Crystal  Case  Method  Remark  Result
amorphous Al₂O₃ surface bearing 7.2 OH groups per nm²  reaction O-[C3H9Si]* + MoO2Cl2 → O-MoOCl2(O[C3H9Si])* at a full inhibitor layer of (dimethylamino)trimethylsilane (bound by SiMe3(NMe2) + H* → SiC3H9* + C2H7N; 2.7 per nm²), supercell area 1.11 nm², p_gas = 10 Pa  transition-state theory on r²SCAN+rVV10  not checked against measurements; one patch of a glass that a learned potential made; the product can fall back, so it assumes a further step that takes 1 s; the slab has a lower form; with estimated vibrations  common logarithm of the net per-site reaction rate in s⁻¹ at 250 °C, competition from other reactions ignored -6.4; common logarithm of the net per-site reaction rate in s⁻¹ at 400 °C, competition from other reactions ignored -5.3; common logarithm of the net per-site reaction rate in s⁻¹ at 550 °C, competition from other reactions ignored -6.5
amorphous HfO₂ surface bearing 6.7 OH groups per nm²  reaction C4H9S* + H* → BuSH at a full inhibitor layer of butanethiol (bound by BuSH + OH* → C4H9S* + H2O; 3.3 per nm²), simulation cell cross-section 1.19 nm²  transition-state theory on optB88-vdW//r²SCAN+rVV10  r2SCAN+rVV10 missed its lab check on layers' densities and losses; one patch of a glass that a learned potential made  common logarithm of the net per-site reaction rate in s⁻¹ at 150 °C, competition from other reactions ignored -8.8; common logarithm of the net per-site reaction rate in s⁻¹ at 250 °C, competition from other reactions ignored -3.7; common logarithm of the net per-site reaction rate in s⁻¹ at 350 °C, competition from other reactions ignored -0.2; common logarithm of the net per-site reaction rate in s⁻¹ at 450 °C, competition from other reactions ignored 2.2
OH-terminated a-WO₃ (4.1 OH/nm²) as a model for tungsten native oxide  reaction [C2H5O]* + MoO2Cl2 → Cl* + [C2H5O]MoO2Cl at a full inhibitor layer of ethanol (bound by EtOH + OH* → C2H5O* + H2O; 3.4 per nm²), supercell area 1.46 nm², p_gas = 10 Pa  transition-state theory on optB88-vdW//r²SCAN+rVV10  not checked against measurements; from a constrained structure, not a true saddle; one patch of a glass that a learned potential made; the products lie above the transition state; with estimated vibrations  common logarithm of the net per-site reaction rate in s⁻¹ at 250 °C, competition from other reactions ignored -11.1; common logarithm of the net per-site reaction rate in s⁻¹ at 400 °C, competition from other reactions ignored -8.6; common logarithm of the net per-site reaction rate in s⁻¹ at 550 °C, competition from other reactions ignored -7.0
amorphous SiO₂ surface bearing 4.1 OH groups per nm²  reaction [C4H12NSi]* + Ru(acac)2(CO)2 → [C4H12NSi]Ru(acac)2(CO)* + CO (Ru(acac)2(CO)2 = bis(acetylacetonato)dicarbonylruthenium) at a full inhibitor layer of bis(dimethylamino)dimethylsilane (bound by SiMe2(NMe2)2 + H* → SiC4H12N* + C2H7N; 2.1 per nm²), less one molecule per cell,, supercell area 1.45 nm², p_gas = 10 Pa  transition-state theory on rev-vdW-DF2//r²SCAN+rVV10  not checked against measurements; one patch of a glass that a learned potential made; the reference layer relaxed to a lower form; the slab has a lower form; with estimated vibrations  common logarithm of the net per-site reaction rate in s⁻¹ at 150 °C, competition from other reactions ignored -20.6; common logarithm of the net per-site reaction rate in s⁻¹ at 250 °C, competition from other reactions ignored -17.3; common logarithm of the net per-site reaction rate in s⁻¹ at 350 °C, competition from other reactions ignored -15.0
clean (100) surface of TiN  reaction [C4H10O3Si]H* + MoO2Cl2 → [C4H10O3Si]MoOCl2(OH)* at a full inhibitor layer of butyltrihydroxysilane (bound by Si(nBu)(OH)3 → SiC4H11O3* + ½ H2; 5.6 per nm²), supercell area 1.78 nm², p_gas = 10 Pa  transition-state theory on optB88-vdW//r²SCAN+rVV10  not checked against measurements; a higher saddle may lie on the way; the product can fall back, so it assumes a further step that takes 1 s; with estimated vibrations  common logarithm of the net per-site reaction rate in s⁻¹ at 250 °C, competition from other reactions ignored -35.0; common logarithm of the net per-site reaction rate in s⁻¹ at 400 °C, competition from other reactions ignored -30.6; common logarithm of the net per-site reaction rate in s⁻¹ at 550 °C, competition from other reactions ignored -27.8
clean (110) surface of tungsten  reaction AlEt3 → AlEt2* + Et* (AlEt3 = triethylaluminium) at a full inhibitor layer of (dimethylamino)trimethylsilane (bound by SiMe3(NMe2) → SiC5H14N* + ½ H2; 2.0 per nm²), less one molecule per cell,, supercell area 1.48 nm², p_gas = 10 Pa  transition-state theory on optB88-vdW//r²SCAN+rVV10  not checked against measurements; the product can fall back, so it assumes a further step that takes 1 s; with estimated vibrations  common logarithm of the net per-site reaction rate in s⁻¹ at 150 °C, competition from other reactions ignored -0.3; common logarithm of the net per-site reaction rate in s⁻¹ at 250 °C, competition from other reactions ignored -0.1; common logarithm of the net per-site reaction rate in s⁻¹ at 350 °C, competition from other reactions ignored 0.0
hydroxylated monoclinic ZrO2(-111), with 4.5 bridging OH per nm²  reaction O-[C3H9Si]* + MoCl5 → O-MoCl4* + [C3H9Si]Cl at a full inhibitor layer of (dimethylamino)trimethylsilane (bound by SiMe3(NMe2) + H* → SiC3H9* + C2H7N; 3.0 per nm²), less one molecule per cell,, 1.33 nm² cell, gas at 10 Pa  transition-state theory on HSE06-D3(BJ)//r²SCAN+rVV10  not checked against measurements; an unconfirmed saddle; other bonds change too; with estimated vibrations  common logarithm of the net per-site reaction rate in s⁻¹ at 250 °C, competition from other reactions ignored 0.4; common logarithm of the net per-site reaction rate in s⁻¹ at 400 °C, competition from other reactions ignored 3.2; common logarithm of the net per-site reaction rate in s⁻¹ at 550 °C, competition from other reactions ignored 3.9
clean (110) surface of molybdenum  reaction MeSO3H → O3SMe* + H* (by O-H scission; MeSO3H = methanesulfonic acid), supercell area 1.12 nm², p_gas = 10 Pa  transition-state theory on optB88-vdW//r²SCAN+rVV10  r2SCAN+rVV10 missed its lab check on sticking probabilities; a lower, reacted state exists; an upper limit; no saddle was found  common logarithm of the net per-site reaction rate in s⁻¹ at 150 °C, competition from other reactions ignored 4.4; common logarithm of the net per-site reaction rate in s⁻¹ at 250 °C, competition from other reactions ignored 4.4; common logarithm of the net per-site reaction rate in s⁻¹ at 350 °C, competition from other reactions ignored 4.3; common logarithm of the net per-site reaction rate in s⁻¹ at 450 °C, competition from other reactions ignored 4.3
clean (0001) surface of ruthenium  reaction C4H9S* → C4H8 + SH* at a full inhibitor layer of butanethiol (bound by BuSH → C4H9S* + ½ H2; 5.7 per nm²), simulation cell cross-section 1.57 nm²  transition-state theory on optB88-vdW//r²SCAN+rVV10  r2SCAN+rVV10 missed its lab check on layers' densities and losses; a lower path may exist; the loss may only thin the layer; the product isn't quite the equation's; with estimated vibrations  common logarithm of the net per-site reaction rate in s⁻¹ at 150 °C, competition from other reactions ignored -5.0; common logarithm of the net per-site reaction rate in s⁻¹ at 250 °C, competition from other reactions ignored -1.6; common logarithm of the net per-site reaction rate in s⁻¹ at 350 °C, competition from other reactions ignored 0.8; common logarithm of the net per-site reaction rate in s⁻¹ at 450 °C, competition from other reactions ignored 2.5
dimerized Si(100)-(2×1) surface saturated with one H atom per dimer atom  reaction Ru(cymene)(chd) → Ru(cymene)* + chd (Ru(cymene)(chd) = (1,3-cyclohexadiene)(p-cymene)ruthenium), supercell area 1.18 nm², p_gas = 10 Pa  transition-state theory on r²SCAN+rVV10  this method missed its lab check on sticking probabilities; a lower path may exist; crowded by its periodic images; the adsorbed product is no minimum  common logarithm of the net per-site reaction rate in s⁻¹ at 150 °C, competition from other reactions ignored -10.7; common logarithm of the net per-site reaction rate in s⁻¹ at 250 °C, competition from other reactions ignored -9.0; common logarithm of the net per-site reaction rate in s⁻¹ at 350 °C, competition from other reactions ignored -7.7; common logarithm of the net per-site reaction rate in s⁻¹ at 450 °C, competition from other reactions ignored -6.8
amorphous Si₃N₄ film surface with NH₂ and NH site densities of 4.3 and 4.3 nm⁻², respectively  reaction [C5H9O2]* + Mo(CO)6 → [C5H9O2]Mo(CO)5* + CO at a full inhibitor layer of pivalic acid (bound by tBuCOOH + NH2* → C5H9O2* + NH3; 3.4 per nm²), less one molecule per cell,, supercell area 1.16 nm², p_gas = 10 Pa  transition-state theory on r²SCAN+rVV10  not checked against measurements; its edge-sharing tetrahedra may be unusually reactive; one patch of a glass that a learned potential made; the slab has a lower form; with estimated vibrations  common logarithm of the net per-site reaction rate in s⁻¹ at 150 °C, competition from other reactions ignored -10.3; common logarithm of the net per-site reaction rate in s⁻¹ at 250 °C, competition from other reactions ignored -8.3; common logarithm of the net per-site reaction rate in s⁻¹ at 350 °C, competition from other reactions ignored -6.9
bare Cu(111)  reaction C2H3O2* → CH3* + CO2 at a full inhibitor layer of acetic acid (bound by AcOH → C2H3O2* + ½ H2; 6.7 per nm²), 1.48 nm² cell  transition-state theory on rev-vdW-DF2//r²SCAN+rVV10  r2SCAN+rVV10 missed its lab check on layers' densities and losses; a surface atom is also pulled from its site; faster ways of decomposing weren't searched; with estimated vibrations  common logarithm of the net per-site reaction rate in s⁻¹ at 150 °C, competition from other reactions ignored -15.5; common logarithm of the net per-site reaction rate in s⁻¹ at 250 °C, competition from other reactions ignored -10.0; common logarithm of the net per-site reaction rate in s⁻¹ at 350 °C, competition from other reactions ignored -6.3; common logarithm of the net per-site reaction rate in s⁻¹ at 450 °C, competition from other reactions ignored -3.6
amorphous TiO₂ surface bearing 4.1 OH groups per nm²  reaction O-H* + Ru(PhEt)(Et-chd) → O-Ru(PhEt)(Et-chd·H)* (Ru(PhEt)(Et-chd) = (1-ethyl-1,4-cyclohexadiene)(ethylbenzene)ruthenium), supercell area 1.46 nm², p_gas = 10 Pa  transition-state theory on HSE06-D3(BJ)//r²SCAN+rVV10  r2SCAN+rVV10 missed its lab check on sticking probabilities; a higher saddle may lie on the way; a lower path may exist; crowded by its periodic images; one patch of a glass that a learned potential made; the product can fall back, so it assumes a further step that takes 1 s; the saddle covers only part of the step  common logarithm of the net per-site reaction rate in s⁻¹ at 150 °C, competition from other reactions ignored -2.6; common logarithm of the net per-site reaction rate in s⁻¹ at 250 °C, competition from other reactions ignored -2.5; common logarithm of the net per-site reaction rate in s⁻¹ at 350 °C, competition from other reactions ignored -4.2; common logarithm of the net per-site reaction rate in s⁻¹ at 450 °C, competition from other reactions ignored -5.9
dimerized Ge(100)-(2×1) surface saturated with one H atom per dimer atom  reaction Ge-H* + SiH2Cl2 → Ge-SiH2Cl* + HCl, supercell area 1.28 nm², p_gas = 10 Pa  transition-state theory on ωB97M-V//r²SCAN+rVV10  r2SCAN+rVV10 missed its lab check on sticking probabilities; with estimated vibrations  common logarithm of the net per-site reaction rate in s⁻¹ at 150 °C, competition from other reactions ignored -18.2; common logarithm of the net per-site reaction rate in s⁻¹ at 250 °C, competition from other reactions ignored -14.6; common logarithm of the net per-site reaction rate in s⁻¹ at 350 °C, competition from other reactions ignored -12.1; common logarithm of the net per-site reaction rate in s⁻¹ at 450 °C, competition from other reactions ignored -10.3
bare C54-TiSi2(001)  reaction HfCl4 → HfCl3* + Cl* at a full inhibitor layer of butanethiol (bound by BuSH → C4H9S* + H*; 5.1 per nm²), 1.57 nm² cell, gas at 10 Pa  transition-state theory on r²SCAN+rVV10  not checked against measurements; an unconfirmed saddle; other bonds change too; the inhibitors move aside, over an unknown barrier; the product can fall back, so it assumes a further step that takes 1 s; the slab has a lower form; with estimated vibrations  common logarithm of the net per-site reaction rate in s⁻¹ at 150 °C, competition from other reactions ignored -27.4; common logarithm of the net per-site reaction rate in s⁻¹ at 250 °C, competition from other reactions ignored -24.8; common logarithm of the net per-site reaction rate in s⁻¹ at 350 °C, competition from other reactions ignored -23.0